Simulation summary

Formula; Space group; Case; Functional; Remark; Result; observed
K2S2O4ClF; #6; -3% [100] uniaxial strain, lateral dimensions fixed; PBEsol; doubtful; electron effective mass 0.41 electron masses; -
Ga3Al3As5Sb; P3m1; -2% biaxial strain in the (0001) plane; PBEsol; -; "lattice constant a 3.982 Å; lattice constant c 20.11 Å; density 4.728 g/cm³; mean distance to the nearest neighbour 2.450 Å; shortest distance from Al to its first shell of neighbours 2.444 Å; longest distance from Al to its first shell of neighbours 2.459 Å"; -
InPNi2O6; #146; -; PBE; -; "hole mass (harmonic mean over directions) 2.900 m_e; largest spin moment on one atom 1.441 μB"; -
MgTiS3; #8; -; MACE-MPA-0 (machine-learned potential); -; volume 20.1 Å³ per atom; -
Sc2GaAl3N6; #8; under biaxial strain of +1% in the (100) plane; PBE; -; "hole mass (harmonic mean over directions) 0.360 m_e; energy relative to the unstrained cell 2.953 meV/atom; mean in-plane stress, positive in tension 4.933 GPa"; -
Hf2ZrVS8; P-3m1; -; PBE+D3(BJ); -; calculated band gap 0.00 eV; -
NiSi; #59; -; PBE; -; "density of states at the Fermi level 0.275 states/eV per atom; mean Fermi velocity 5.805 10⁵ m/s"; -
NaCl-type BaSe; -; -; HSE06+D3(BJ); -; calculated smallest direct gap 3.123 eV; smallest direct gap = 3.66 eV (NaCl structure, 2 K, at X)
WSe2; -; ultrathin sheet, +3% in-plane uniaxial strain perpendicular to the shortest lattice vector; PBEsol; -; "lattice constant a 3.227 Å; lattice constant b 6.053 Å; mean distance to the nearest neighbour 2.536 Å; height between the outermost atoms 3.744 Å; shortest distance from W to its first shell of neighbours 2.501 Å; longest distance from W to its first shell of neighbours 2.803 Å"; -
Na2CuP; #63; +1.2% [100] uniaxial strain; PBEsol; -; electron effective mass 0.24 electron masses; -
Ta2Si3C2Ge3; #160; -; LDA; -; density of states within about 0.2 eV of the Fermi level 0.534 states/eV per atom; -
Mg3PdCu8; #115; -; MACE-MPA-0 (machine-learned potential); -; formation energy -0.17 eV per atom; -